Calculated properties

1. TaP (P-6m2), (11-20) surface, 6.6 Å film: RPBE work function 4.02 eV
2. cubic manganese(001) surface (Fm-3m), 7.0-Å-thick slab: PBEsol (remark: doubtful) work function 4.38 eV; vs experimental value: Mn (I-43m): work function 3.76 eV (photoelectric)
3. MnP-type NiSi (Pnma), (001) surface, 8.5 Å film: PBE work function 4.53 eV; vs experimental value: NiSi (Pnma): work function 4.82 eV
4. Pt2Si (P-62m), (10-10) surface, 22.5 Å film: PBEsol work function 5.22 eV; vs experimental value: Pt2Si (I4/mmm): work function 5.6 eV
5. cubic GaS8V4(001) surface, 9.6-Å-thick slab: r²SCAN (remark: doubtful) work function 5.26 eV
6. NiAs-type chromium antimonide(10-10) surface (P63/mmc), 10.4-Å-thick slab: LDA work function 5.04 eV
7. hexagonal indium bismuthide(11-20) surface (P63/mmc), 8.7-Å-thick slab: PBE work function 4.43 eV
8. HfTiMo2C4 (C2/m), (010) surface, 7.8 Å film: r²SCAN work function 3.83 eV
9. rhombohedral C2CrTi(11-20) surface (R-3m), 5.9-Å-thick slab: PBEsol (remark: doubtful) work function 4.35 eV
10. GeSb2S2Te2 (R3m), sheet, 2 layers: rev-vdW-DF2 (remark: doubtful) work function 5.11 eV
11. rhombohedral N2RuZr(11-20) surface (R-3m), 6.6-Å-thick slab: rev-vdW-DF2 work function 4.33 eV
12. hexagonal chromium nitride(11-20) surface (P-6m2), 9.4-Å-thick slab: vdW-DF-C09 work function 4.56 eV
13. Co2Pd, slab model of the (110) surface, thickness ≈ 7 Å, indexed as {100} in the underlying cubic cell: PBEsol work function 4.93 eV
14. cubic scandium nitride(001) surface, 11.2-Å-thick slab: PW91 work function 3.54 eV
15. hexagonal Ru3W(0001) surface (P63/mmc), 8.6-Å-thick slab: PBEsol work function 4.84 eV
16. TiZr, (100) film, about 8 Å thick ({11-20} on the underlying hexagonal axes): RPBE work function 3.01 eV